transition-state theory on PBE0-D3(BJ) gives the gas-phase reaction Bi(NEt2)3 + H2O → Bi(NEt2)2(OH) + HNEt2 (remark: not checked against measurements; the reactants first form a complex; the barrier from the reactants' complex may be much higher) a log10 of the reaction frequency per molecule (s⁻¹) in 100 Pa of co-reactant at 200 °C of 2.8, a log10 of the reaction frequency per molecule (s⁻¹) in 100 Pa of co-reactant at 300 °C of 2.7 and a log10 of the reaction frequency per molecule (s⁻¹) in 100 Pa of co-reactant at 400 °C of 2.6.